Computed values

1. polar orthorhombic HfO2 (Pca2_1, no. 29), V_{O}–C_{O} complex, charge +1, spin 1/2, on the O site with 4 Hf at a mean 2.18 Å and the O site with 4 Hf at a mean 2.18 Å, about C1 symmetry, nucleus: Hf with 6 O at 2.06 to 2.34 Å and 1 C at 2.44 Å, 2.44 Å from the atom with the most spin: HSE (remark: this charge is never the stable one; the electron may be partly the host's own; the isotropic part lacks core polarization) A_iso(¹⁷⁷Hf) 33.7 MHz, ¹⁷⁷Hf anisotropic hyperfine parameter b (A∥ = a + 2b) 7.44 MHz
2. HfZrO4 (Pc), Sc on Hf's site next to Y on Zr's site, polar orthorhombic phase, Hf and Zr in alternate (001) planes, charge -1, spin 1/2, about C1 symmetry, nucleus: Hf with 7 O at 2.04 to 2.22 Å, 2.17 Å from the atom with the most spin: r²SCAN on HSE06 geometries (remark: this charge is never the stable one; the isotropic part lacks core polarization) A_iso(¹⁷⁷Hf) -18.6 MHz, ¹⁷⁷Hf anisotropic hyperfine parameter b (A∥ = a + 2b) -0.57 MHz